Simulation summary

Crystal & Case & Method & Remark & Electron donation from the defect to the bottom electrode (BE) atoms by Bader partitioning & Bader electron transfer from the defect to the top electrode atoms & net Bader charge of the moved O [e] & Depth of the moved O beyond the electrode's first metal plane [Å] \\
\hline
MFM capacitor at V = 0 (film: Pca21 Hf0.5Zr0.5O2 (001), both electrodes: ZrB2 (0001) with Zr termination) & 8 cation planes thick, ordered alloy, AlB2-type ZrB2 strained to fit the film, abrupt single-domain model, polarization counted from cubic fluorite, polarized from bottom to top, with one O moved from the film's outermost layer into the electrode at the bottom interface, one per 79 Å², neutral cell & r2SCAN+rVV10 & not checked against measurements; the film became distorted at an interface & -0.72 & -0.01 & -1.50 & 2.96 \\